Relaxed structures from a DFT study of these cases:
- C on O's site with added H near the interface of amorphous Al2O3 on amorphous In3GaZn2O8
- C on O's site near the interface of amorphous Al2O3 on amorphous In3GaZn2O8

They can include metastable forms and reference structures, such as a clean host or a free molecule. Learned potentials proposed many of the starting structures, and made any amorphous part.

A periodic cell (Al52CGa10In30O157Zn20, charge -2), relaxed in r2SCAN:
270
Lattice="11 0 0 0 11 0 0 0 26.1985" pbc="T T T"
O 0.37 10.147 0.198
In 8.333 3.5 0.27
O 7.537 9.453 0.271
In 2.537 3.757 0.605
Zn 3.561 0.384 0.745
O 5.613 7.116 0.703
Zn 6.862 0.205 0.802
Ga 5.749 5.215 1.043
O 9.285 5.179 0.98
O 5.951 3.163 1.146
In 3.508 7.453 1.082
In 9.409 9.17 1.112
O 1.346 7.796 1.202
O 3.864 5.205 1.423
In 0.12 6.082 1.404
Zn 0.045 2.467 1.561
O 9.173 2.275 1.696
O 3.288 9.719 1.717
O 3.291 2.057 1.925
Zn 1.348 9.771 1.954
O 1.047 3.996 2.269
O 9.428 7.521 2.426
O 5.851 0.121 2.461
O 0.859 0.839 2.574
O 8.87 10.564 2.602
Zn 8.495 5.711 2.663
In 5.324 2.139 2.81
O 6.567 5.576 2.755
O 3.964 7.291 3.145
Zn 4.119 5.201 3.408
Ga 10.341 0.14 3.542
Ga 2.338 1.57 3.482
Zn 8.857 2.776 3.506
In 4.318 9.494 3.53
O 0.573 6.539 3.611
O 0.259 9.482 3.645
O 7.16 1.996 3.95
O 9.461 4.537 4.016
Ga 10.205 7.766 4.119
O 4.708 3.55 4.237
Zn 2.322 7.151 4.242
O 6.18 8.952 4.208
In 7.292 10.732 4.167
O 3.567 0.399 4.276
In 0.654 4.456 4.315
In 6.463 6.896 4.493
O 10.046 1.577 4.607
O 2.652 5.316 4.805
O 1.784 2.596 4.916
O 8.561 7.176 5.032
O 2.956 8.743 5.182
Zn 1.202 9.524 5.395
O 6.904 5 5.63
O 8.903 10.229 5.569
In 6.342 2.897 5.653
O 10.87 8.133 5.903
Zn 4.356 0.478 6.042
O 6.394 0.519 6.016
In 3.2 3.901 6.15
In 8.982 5.049 6.07
O 5.168 6.891 6.14
O 0.122 4.89 6.316
In 9.198 1.118 6.485
Zn 1.222 1.639 6.595
O 4.531 2.346 6.612
O 8.165 3.009 6.774
In 8.916 8.463 6.836
O 1.193 10.699 6.883
In 3.923 8.201 7.039
Zn 0.4 6.613 7.099
Zn 5.955 5.542 7.266
O 10.646 2.031 7.582
O 4.382 10.216 7.551
O 9.397 6.49 7.676
O 2.15 2.937 7.768
O 4.237 4.738 7.947
O 1.807 7.834 7.85
O 7.231 8.763 7.978
In 6.481 10.791 8.04
Ga 0.921 9.534 8.259
O 8.381 0.628 8.371
In 4.04 2.567 8.69
In 7.821 2.897 8.884
O 6.911 4.951 8.861
O 10.168 9.28 8.874
O 6.006 1.799 8.966
In 0.405 3.18 9.104
O 4.538 7.826 9.075
Zn 8.723 5.718 9.323
In 3.982 9.983 9.743
O 3.352 0.949 9.763
O 9.49 3.963 9.78
Zn 2.195 7.561 9.792
In 4.683 5.435 9.878
In 6.65 8.097 9.89
O 1.814 9.677 9.88
In 9.368 0.233 10.121
O 6.103 10.121 10.151
O 10.975 1.472 10.417
O 1.69 4.121 10.413
O 0.416 6.978 10.445
Ga 10.118 8.224 10.498
Zn 1.681 0.63 10.626
O 4.518 3.438 10.642
O 8.531 7.241 10.593
O 8.029 1.806 10.866
Zn 5.958 1.89 10.952
O 3.177 6.495 11.03
O 6.048 6.407 11.131
Ga 2.897 3.265 11.578
O 9.781 9.733 11.59
O 3.877 9.319 11.781
In 9.313 3.064 11.928
In 1.287 5.708 11.978
O 2.22 1.691 12.208
Zn 7.823 6.33 12.333
In 4.667 7.37 12.345
Zn 5.667 10.241 12.336
O 5.369 1.067 12.524
O 7.822 4.398 12.646
O 6.467 8.545 12.613
O 10.82 4.269 12.681
O 2.861 4.539 12.858
In 2.332 9.105 13.198
O 10.041 1.281 13.275
O 0.894 7.442 13.267
Ga 10.323 10.277 13.309
Ga 1.067 1.341 13.572
O 3.611 7.674 14.013
O 5.395 3.476 14.071
O 8.333 6.933 14.083
C 1.084 10.492 14.084
Ga 5.831 1.612 14.207
Al 7.105 3.97 14.206
O 7.602 2.265 14.433
Al 0.056 4.091 14.404
Zn 3.688 4.241 14.497
In 7.213 8.641 14.572
O 6.314 10.6 14.673
O 0.913 2.632 14.833
O 9.224 9.927 14.785
O 1.235 5.26 14.869
Al 0.762 6.942 14.965
In 9.119 1.187 15.336
O 9.55 4.312 15.266
O 7.043 5.214 15.474
Al 8.788 5.955 15.642
O 3.96 5.722 15.847
O 10.216 7.218 15.777
Al 3.665 7.587 15.808
O 5.638 7.622 15.901
O 5.211 1.526 16.035
O 3.166 9.451 15.973
Al 1.634 10.398 15.976
O 1.943 7.128 16.237
Al 9.731 8.877 16.23
O 2.933 3.448 16.322
Al 6.193 0.084 16.36
Al 5.636 5.787 16.448
Al 2.177 5.232 16.535
O 8.047 8.493 16.631
Al 1.214 2.518 16.668
O 1.962 0.911 16.822
O 10.346 2.03 16.822
O 7.853 0.405 16.862
O 0.224 9.669 16.908
Al 4.463 2.828 17.027
O 0.583 4.255 17.135
Al 9.745 3.733 17.239
O 5.57 4.165 17.394
O 8.82 5.291 17.444
O 5.535 9.847 17.386
Al 6.486 8.234 17.472
Al 3.851 9.465 17.606
O 7.998 2.941 17.738
O 3.938 7.739 17.82
Al 7.244 4.521 18.034
O 6.551 6.403 17.962
O 2.467 5.37 18.324
Al 7.897 1.324 18.363
O 4.079 1.936 18.48
O 2.615 10.195 18.515
O 1.386 2.51 18.695
Al 0.813 9.606 18.664
Al 2.462 1.005 18.765
Al 2.737 7.008 18.886
Al 1.087 4.383 19.013
O 6.415 0.685 19.137
O 1.276 7.96 19.115
O 10.118 3.51 19.164
O 6.838 8.572 19.206
O 10.136 9.113 19.325
O 0.716 0.225 19.532
O 9.222 0.898 19.459
Al 10.799 1.87 19.48
O 0.033 5.721 19.576
Al 7.199 6.845 19.654
O 7.477 4.75 19.836
Al 10.645 7.439 19.914
Al 4.97 1.571 19.986
Al 9.39 5.033 19.969
O 8.902 6.818 20.03
Al 6.315 10.083 20.103
Al 9.365 10.325 20.303
O 4.678 9.351 20.431
O 3.271 0.913 20.515
O 3.432 6.811 20.5
O 1.911 4.241 20.791
O 5.918 6.434 20.826
O 5.828 2.918 20.91
O 7.829 10.053 21.088
O 0.408 1.931 21.227
Al 6.099 4.708 21.251
Al 0.895 0.205 21.426
O 5.58 0.455 21.408
Al 4.834 7.796 21.373
Al 2.922 5.503 21.536
Al 3.736 10.454 21.491
O 0.08 7.48 21.649
O 2.006 9.817 21.563
O 9.701 4.684 21.713
O 10.322 10.466 21.761
Al 1.398 3.092 22.026
Al 6.377 1.81 22.23
O 4.343 4.643 22.198
Al 1.668 8.139 22.391
Al 0.086 5.773 22.498
O 6.135 8.434 22.475
O 3.543 8.206 22.641
O 8.079 2.142 22.704
O 1.855 6.277 22.696
Al 7.503 9.398 22.695
O 7.122 4.802 22.806
Al 8.678 3.881 22.9
O 2.777 2.434 22.985
O 0.661 4.057 23.247
O 3.946 10.876 23.315
O 0.983 0.454 23.43
Al 10.44 9.973 23.433
Al 4.108 3.476 23.516
O 9 8.845 23.496
O 5.553 2.433 23.677
O 7.016 10.892 23.692
Al 2.632 0.888 23.855
O 0.742 8.815 23.887
O 10.153 5.972 23.991
Al 8.288 1.135 24.21
Al 6.539 5.73 24.235
Al 4.121 7.835 24.234
O 4.95 6.334 24.263
Al 5.351 10.682 24.381
O 9.281 3.558 24.54
Al 9.292 7.371 24.494
O 9.782 0.278 24.566
Al 10.981 4.13 24.855
O 7.577 7.052 24.882
O 5.261 9.04 25
Al 0.474 0.72 25.314
O 3.988 3.406 25.299
O 2.773 7.989 25.364
O 2.305 0.763 25.546
O 7.43 1.743 25.637
Al 5.66 2.587 25.583
O 6.596 4.548 25.57
Al 1.01 8.453 25.65
O 5.152 0.748 25.81
O 0.349 2.465 25.792
O 10.249 7.839 25.895
Al 6.537 8.152 25.859
O 1.056 5.039 25.962

A periodic cell (Al52CGa10In30O157Zn20, charge +2, net moment 2 μB), relaxed in r2SCAN:
270
Lattice="11 0 0 0 11 0 0 0 26.1985" pbc="T T T"
O 0.384 10.127 0.203
O 7.551 9.463 0.262
In 8.274 3.513 0.368
In 2.54 3.749 0.595
O 5.56 7.123 0.581
Zn 6.932 0.223 0.834
Zn 3.596 0.365 0.778
Ga 5.734 5.243 1.048
O 9.26 5.188 0.969
In 3.497 7.449 1.1
In 9.413 9.15 1.113
O 5.989 3.196 1.16
O 1.36 7.767 1.178
O 3.855 5.203 1.414
In 0.117 6.063 1.413
Zn 0.044 2.485 1.593
O 9.182 2.258 1.73
O 3.289 9.692 1.729
O 3.302 2.063 1.911
Zn 1.352 9.752 1.956
O 1.044 4.018 2.269
O 9.427 7.503 2.419
O 5.846 0.119 2.454
O 0.852 0.839 2.554
O 8.841 10.559 2.586
Zn 8.461 5.731 2.666
In 5.333 2.136 2.803
O 6.534 5.625 2.755
O 3.976 7.252 3.167
Zn 4.083 5.159 3.404
Ga 10.327 0.152 3.492
Ga 2.338 1.569 3.454
Zn 8.859 2.743 3.547
O 0.565 6.537 3.624
O 0.217 9.474 3.608
In 4.297 9.483 3.552
O 7.155 1.98 3.97
O 9.423 4.528 4.006
Ga 10.174 7.748 4.119
O 4.678 3.514 4.239
O 6.145 8.935 4.239
In 7.252 10.71 4.156
O 3.536 0.392 4.272
In 0.623 4.457 4.31
Zn 2.326 7.127 4.257
In 6.375 6.883 4.55
O 10.031 1.513 4.657
O 2.634 5.298 4.838
O 1.743 2.588 4.875
O 8.509 7.129 5.03
O 2.963 8.721 5.19
Zn 1.186 9.486 5.309
O 8.79 10.169 5.606
In 6.297 2.864 5.661
O 6.813 4.978 5.702
O 10.826 8.122 5.891
O 6.319 0.519 6.011
In 8.92 5.038 6.036
Zn 4.262 0.511 6.05
In 3.129 3.852 6.152
O 0.057 4.82 6.324
O 5.176 6.962 6.306
In 9.084 1.038 6.495
Zn 1.133 1.551 6.452
O 4.489 2.368 6.663
O 8.141 2.96 6.804
In 8.83 8.421 6.833
O 1.35 10.634 6.799
Zn 0.374 6.569 7.023
In 3.86 8.282 7.096
Zn 5.805 5.462 7.314
O 10.642 1.641 7.644
O 2.054 2.828 7.698
O 9.343 6.461 7.668
O 4.259 10.332 7.654
O 1.772 7.766 7.83
O 7.131 8.796 8.018
In 6.369 10.794 8.02
O 4.128 4.703 8.101
Ga 0.919 9.488 8.132
O 8.274 0.591 8.454
In 3.887 2.543 8.733
O 10.154 9.194 8.701
In 7.709 2.781 8.887
O 6.805 4.808 8.935
O 5.854 1.715 8.965
In 0.313 2.937 9.036
Zn 8.607 5.602 9.224
O 4.296 8.052 9.248
O 9.451 3.868 9.732
Zn 2.286 7.486 9.752
O 1.745 9.665 9.799
In 6.477 8.184 9.885
In 3.868 10.134 9.86
In 4.827 5.148 10.045
O 3.123 1.108 10.148
In 9.2 0.126 10.22
Ga 10.143 8.026 10.16
O 5.979 10.219 10.293
O 1.748 3.526 10.385
O 8.469 7.232 10.382
O 0.503 6.86 10.488
O 10.761 1.399 10.586
Zn 1.34 0.337 10.731
O 4.552 3.237 10.77
O 7.912 1.772 10.941
Zn 5.925 1.703 10.958
O 3.16 6.237 11.034
O 5.958 6.501 11.12
O 9.932 9.454 11.465
Ga 2.949 2.521 11.602
In 1.405 5.18 11.602
In 9.254 3.118 11.853
O 3.651 9.461 11.971
Zn 7.787 6.457 12.072
In 4.419 7.434 12.273
O 1.98 0.968 12.518
O 5.088 1.211 12.645
O 10.767 4.37 12.616
O 7.854 4.614 12.554
O 6.193 8.532 12.635
Zn 5.489 10.334 12.634
O 2.626 3.874 12.833
Ga 10.029 8.609 13.089
O 9.81 1.65 13.422
O 8.634 7.558 13.528
O 0.681 7.932 13.542
Ga 0.603 1.303 13.638
In 2.357 9.386 13.569
O 3.381 7.515 14.019
O 5.343 3.924 14.06
Al 7.084 4.282 14.076
Ga 5.629 2.058 14.152
Al 0.142 4.115 14.308
O 7.413 2.568 14.395
Zn 3.507 4.465 14.376
In 7.021 8.52 14.524
C 0.359 10.491 14.597
O 6.359 10.497 14.578
O 10.198 9.835 14.731
O 0.935 2.641 14.828
O 1.328 5.317 14.775
Al 0.833 6.961 15.036
O 9.633 4.292 15.227
O 7.241 5.611 15.29
In 8.98 1.725 15.389
O 3.053 9.497 15.566
O 10.2 7.14 15.804
O 5.167 1.581 15.906
O 3.991 5.795 15.902
Al 8.964 5.8 15.878
Al 3.647 7.662 15.861
O 5.64 7.682 15.907
Al 6.147 0.098 16.21
O 2.957 3.519 16.321
Al 5.715 5.853 16.404
O 1.929 7.128 16.365
Al 9.881 8.817 16.396
O 8.132 8.633 16.492
Al 1.901 10.37 16.531
Al 1.262 2.597 16.64
Al 2.252 5.247 16.608
O 7.823 0.492 16.704
O 2.059 1.046 16.855
O 10.422 2.06 16.872
Al 4.493 2.883 16.979
O 0.625 4.31 17.149
O 0.338 9.598 17.071
O 5.722 4.184 17.209
O 5.531 9.865 17.323
Al 9.861 3.678 17.445
Al 6.607 8.313 17.442
O 8.865 5.196 17.53
O 8.062 2.88 17.761
O 3.922 7.789 17.846
O 6.644 6.454 17.909
Al 7.275 4.44 18.094
O 2.647 10.184 18.237
Al 7.923 1.224 18.338
O 2.544 5.339 18.384
Al 4.202 9.408 18.396
O 4.198 2.003 18.459
O 1.44 2.563 18.743
Al 2.546 1.103 18.769
Al 0.855 9.574 18.835
Al 2.758 6.974 18.923
Al 1.15 4.399 19.092
O 6.485 0.594 19.165
O 10.169 3.495 19.246
O 6.871 8.589 19.201
O 1.359 7.966 19.262
O 9.332 0.856 19.355
O 10.168 9.08 19.358
O 0.839 0.226 19.55
Al 10.876 1.853 19.511
O 0.035 5.741 19.506
Al 7.219 6.836 19.663
O 7.495 4.731 19.845
Al 5.079 1.531 19.975
Al 9.425 5.037 20.023
O 8.916 6.811 20.05
Al 10.662 7.415 19.986
O 4.57 9.363 20.157
Al 6.401 9.993 20.332
Al 9.467 10.361 20.312
O 3.367 0.851 20.415
O 3.486 6.781 20.522
O 5.959 6.406 20.843
O 1.887 4.299 20.858
O 5.912 2.831 20.951
O 7.973 10.229 21.123
O 0.452 1.932 21.245
Al 6.124 4.646 21.297
Al 4.85 7.753 21.326
O 5.569 0.357 21.402
Al 0.957 0.23 21.516
O 2.048 9.828 21.53
Al 3.787 10.442 21.532
Al 2.966 5.504 21.609
O 9.786 4.686 21.724
O 0.11 7.437 21.698
O 10.415 10.44 21.769
O 6.198 8.776 21.963
Al 1.398 3.11 22.076
O 4.383 4.583 22.178
Al 6.473 1.673 22.291
Al 1.692 8.172 22.407
Al 0.139 5.768 22.593
O 3.638 8.341 22.568
O 8.155 2.197 22.652
Al 7.564 9.549 22.704
O 7.171 4.814 22.81
O 1.933 6.331 22.767
Al 8.732 3.925 22.913
O 2.797 2.422 22.962
O 0.692 4.072 23.314
O 3.974 10.92 23.33
O 1.034 0.462 23.431
Al 4.157 3.417 23.499
O 8.994 8.877 23.506
Al 10.45 9.995 23.464
O 7.037 0.06 23.614
O 5.591 2.382 23.683
Al 2.663 0.909 23.898
O 0.761 8.831 23.882
O 10.052 5.904 23.992
O 5.029 6.462 23.985
Al 6.553 5.743 24.219
Al 4.14 7.91 24.202
Al 8.473 1.407 24.258
Al 5.405 10.791 24.386
O 9.292 3.373 24.548
Al 9.287 7.369 24.492
O 9.832 0.323 24.575
O 7.573 7.078 24.847
O 5.395 9.08 24.815
Al 10.986 4.035 24.92
O 4.004 3.401 25.277
O 2.82 8.047 25.345
Al 0.514 0.696 25.369
O 2.332 0.741 25.577
Al 5.677 2.597 25.598
O 6.561 4.575 25.554
O 7.447 1.771 25.667
Al 1.029 8.452 25.651
O 5.175 0.767 25.849
O 0.4 2.441 25.829
Al 6.555 8.185 25.827
O 10.264 7.837 25.871
O 1.038 5.025 25.964

A periodic cell (Al52CGa10In30O157Zn20), relaxed in r2SCAN:
270
Lattice="11 0 0 0 11 0 0 0 26.1985" pbc="T T T"
O 0.405 10.138 0.201
In 8.32 3.503 0.314
O 7.554 9.444 0.256
In 2.543 3.74 0.589
O 5.588 7.102 0.602
Zn 3.592 0.369 0.777
Zn 6.934 0.201 0.852
O 9.28 5.186 0.975
Ga 5.744 5.213 1.056
In 3.516 7.441 1.1
In 9.419 9.158 1.119
O 5.974 3.168 1.156
O 1.374 7.774 1.184
O 3.861 5.198 1.412
In 0.131 6.068 1.421
Zn 0.045 2.489 1.585
O 9.18 2.266 1.719
O 3.292 9.698 1.727
O 3.292 2.064 1.906
Zn 1.355 9.761 1.963
O 1.047 4.016 2.271
O 9.421 7.506 2.415
O 5.846 0.11 2.46
O 0.851 0.848 2.566
O 8.833 10.571 2.575
Zn 8.465 5.724 2.664
In 5.322 2.127 2.81
O 6.541 5.61 2.757
O 3.977 7.26 3.167
Zn 4.083 5.166 3.408
Ga 10.318 0.157 3.5
Ga 2.335 1.589 3.463
Zn 8.846 2.75 3.536
O 0.567 6.543 3.61
O 0.209 9.482 3.602
In 4.295 9.497 3.554
O 7.143 1.986 3.967
O 9.422 4.528 4.01
Ga 10.165 7.744 4.116
O 4.683 3.525 4.222
O 6.141 8.945 4.247
In 7.252 10.722 4.177
O 3.569 0.43 4.258
In 0.624 4.466 4.309
Zn 2.325 7.142 4.266
O 10 1.521 4.647
In 6.378 6.888 4.551
O 2.636 5.311 4.829
O 1.745 2.61 4.879
O 8.503 7.139 5.019
O 2.942 8.759 5.17
Zn 1.157 9.498 5.333
O 8.803 10.182 5.599
In 6.287 2.893 5.657
O 6.813 5.004 5.698
O 10.817 8.118 5.872
Zn 4.28 0.538 6.05
O 6.343 0.542 6.029
In 8.923 5.029 6.049
In 3.108 3.904 6.199
O 0.073 4.861 6.309
O 5.123 6.948 6.267
In 9.067 1.051 6.511
Zn 1.124 1.603 6.471
O 4.48 2.398 6.648
O 8.105 2.98 6.806
In 8.833 8.428 6.839
O 1.242 10.68 6.803
Zn 0.362 6.597 7.053
In 3.867 8.315 7.085
Zn 5.806 5.493 7.32
O 10.589 1.864 7.552
O 4.256 10.354 7.62
O 2.054 2.854 7.721
O 9.325 6.449 7.656
O 1.772 7.817 7.795
O 7.104 8.779 7.971
In 6.377 10.802 8.046
O 4.113 4.728 8.08
Ga 0.9 9.524 8.157
O 8.296 0.599 8.483
In 3.895 2.536 8.728
O 10.133 9.171 8.653
In 7.711 2.804 8.908
O 6.775 4.834 8.929
O 5.864 1.749 8.978
In 0.297 2.977 9.074
Zn 8.582 5.621 9.235
O 4.304 8.083 9.21
Zn 2.25 7.553 9.728
O 9.415 3.898 9.763
O 1.727 9.675 9.816
In 6.462 8.185 9.868
In 3.869 10.149 9.886
O 3.118 1.099 10.048
In 4.748 5.193 10.043
Ga 10.088 8.075 10.165
O 6.004 10.226 10.216
In 9.139 0.163 10.325
O 1.669 3.719 10.395
O 0.441 6.885 10.377
O 8.426 7.248 10.365
O 10.761 1.387 10.496
Zn 1.383 0.394 10.77
O 4.477 3.27 10.762
Zn 5.872 1.72 10.973
O 7.881 1.815 10.967
O 3.118 6.342 10.991
O 5.927 6.509 11.113
O 9.883 9.459 11.469
Ga 2.823 2.756 11.611
In 1.306 5.388 11.668
In 9.241 3.154 11.899
O 3.645 9.484 11.997
Zn 7.763 6.489 12.09
In 4.402 7.464 12.274
O 1.949 1.303 12.412
O 7.829 4.639 12.579
O 6.171 8.55 12.642
O 5.145 1.213 12.671
O 10.74 4.417 12.658
O 2.659 4.171 12.797
Zn 5.395 10.327 12.771
Ga 10.077 8.625 13.139
O 9.824 1.68 13.389
O 0.609 7.61 13.409
O 8.619 7.583 13.497
In 2.26 9.286 13.594
Ga 0.618 1.17 13.684
O 3.363 7.457 14.023
O 5.354 3.93 14.091
Al 7.099 4.281 14.115
Ga 5.646 2.071 14.177
Al 0.14 4.065 14.327
O 7.431 2.57 14.437
Zn 3.553 4.622 14.356
In 7.041 8.513 14.525
C 0.661 10.438 14.547
O 6.349 10.482 14.604
O 10.274 9.747 14.672
O 0.939 2.606 14.824
O 1.32 5.244 14.867
Al 0.805 6.891 15.028
In 9.023 1.634 15.343
O 9.643 4.256 15.287
O 7.258 5.595 15.335
O 3.159 9.447 15.673
O 10.188 7.105 15.807
O 5.174 1.581 15.92
O 4 5.798 15.932
Al 8.979 5.776 15.92
Al 3.632 7.679 15.885
O 5.666 7.673 15.925
Al 6.134 0.089 16.226
O 2.954 3.502 16.344
Al 9.907 8.843 16.271
Al 1.766 10.368 16.292
Al 5.722 5.862 16.434
O 1.911 7.103 16.36
O 8.151 8.642 16.477
Al 1.269 2.551 16.617
Al 2.233 5.215 16.607
O 7.817 0.486 16.702
O 2.06 1.002 16.873
O 10.411 2.014 16.878
Al 4.488 2.882 16.982
O 0.3 9.567 17.091
O 5.717 4.186 17.241
O 0.62 4.257 17.194
Al 9.853 3.636 17.435
Al 6.64 8.322 17.442
O 5.558 9.861 17.363
O 8.88 5.176 17.578
O 8.055 2.869 17.788
O 6.668 6.45 17.932
O 3.936 7.754 17.866
Al 7.279 4.427 18.111
Al 7.935 1.21 18.331
Al 4.16 9.402 18.346
O 2.62 10.175 18.29
O 2.538 5.314 18.387
O 4.206 1.98 18.453
Al 2.545 1.043 18.723
O 1.447 2.515 18.777
Al 0.872 9.555 18.792
Al 2.753 6.952 18.909
Al 1.151 4.357 19.081
O 6.499 0.591 19.183
O 6.914 8.585 19.21
O 10.165 3.464 19.261
O 1.363 7.941 19.272
O 9.324 0.842 19.371
O 10.188 9.052 19.402
Al 10.882 1.826 19.515
O 0.801 0.186 19.59
O 0.056 5.706 19.553
Al 7.243 6.838 19.666
O 7.495 4.708 19.869
Al 5.071 1.518 19.956
Al 9.437 5.008 20.03
Al 10.681 7.399 19.988
O 8.931 6.781 20.074
O 4.587 9.355 20.144
Al 6.416 9.994 20.308
Al 9.489 10.343 20.314
O 3.371 0.843 20.416
O 3.498 6.759 20.507
O 5.973 6.406 20.844
O 5.901 2.83 20.938
O 1.912 4.269 20.858
O 7.984 10.212 21.128
O 0.447 1.913 21.269
Al 6.136 4.648 21.282
Al 4.85 7.757 21.284
O 5.579 0.351 21.414
Al 0.954 0.205 21.494
Al 3.796 10.441 21.51
Al 2.981 5.485 21.591
O 2.066 9.819 21.566
O 0.125 7.423 21.708
O 9.774 4.668 21.753
O 10.412 10.432 21.793
O 6.198 8.753 21.971
Al 1.414 3.088 22.07
O 4.396 4.574 22.182
Al 6.447 1.696 22.259
Al 1.708 8.151 22.405
Al 0.165 5.754 22.577
O 3.654 8.294 22.567
O 8.139 2.138 22.69
Al 7.584 9.494 22.685
O 7.17 4.775 22.81
O 1.958 6.313 22.756
Al 8.722 3.863 22.913
O 2.811 2.394 22.963
O 0.727 4.066 23.307
O 3.977 10.887 23.332
O 1.025 0.44 23.459
Al 4.16 3.404 23.498
O 9.018 8.849 23.505
Al 10.478 9.979 23.475
O 5.592 2.359 23.682
O 7.053 10.972 23.657
Al 2.665 0.881 23.893
O 0.782 8.809 23.892
O 10.17 5.933 24.033
O 5.038 6.411 24.047
Al 8.373 1.222 24.243
Al 6.573 5.707 24.225
Al 4.147 7.862 24.198
Al 5.398 10.739 24.39
Al 9.323 7.359 24.5
O 9.821 0.288 24.592
O 9.303 3.48 24.555
O 7.603 7.047 24.84
O 5.393 9.035 24.823
Al 10.99 4.114 24.899
O 4.017 3.391 25.276
O 2.834 8.028 25.349
Al 0.513 0.718 25.36
O 2.339 0.767 25.578
Al 5.682 2.573 25.602
O 6.585 4.548 25.564
O 7.452 1.744 25.663
Al 1.045 8.451 25.659
O 5.18 0.737 25.843
O 0.392 2.467 25.82
Al 6.571 8.15 25.822
O 10.273 7.852 25.889
O 1.071 5.045 25.974
